Computed values

With HSE06 at r²SCAN's lattice, we obtain for Sc_Si-C_i in 4H-silicon carbide (4H polytype, charge state 0, point group Cs) a C-C bond distance at the defect site of 1.292 Å.
With r²SCAN+rVV10, we obtain for a C atom (in C8H21N2Sn; bonded to 3 C and Sn) of the adsorbed product of the step O-H* + Sn(tBu)(NMe2)3 → O-Sn(tBu)(NMe2)2* + HNMe2 on hydroxylated wurtzite ZnO(0001), with 5.6 bridging OH per nm² (coverage 0.92 per nm²) (remark: the slab has an unscreened polarization field; the product may have lower forms) a length of the C–C bond of 1.53 Å, a bond length d(C-Sn) of 2.21 Å and a height along the surface normal, measured from the adsorbate-free slab's topmost heavy atom of 3.6 Å.